1. BaSb in P-62m, neutral Sb vacancy (site 1 of 2), 36-atom cell, Ba-rich: DFT (r2SCAN) (remark: doubtful) defect formation energy -0.67 eV
2. RbK4CuSb2 in R-3m, neutral O interstitial, 32-atom cell, from the pure elements: DFT-PBEsol defect formation energy -2.33 eV
3. Sc2InN in Cmcm, neutral Sc vacancy (4-fold site), 32-atom cell, from the pure elements: PET-OMat-S (machine-learned potential) defect formation energy 3.17 eV
4. barium lithium osmium oxide Ba2LiOsO6 in Fm-3m, cubic, neutral lithium antisite on the osmium site, vs. pure elements, 40 atoms/cell: DFT-PBEsol (remark: doubtful: two programs disagree under PBEsol) defect formation energy 7.44 eV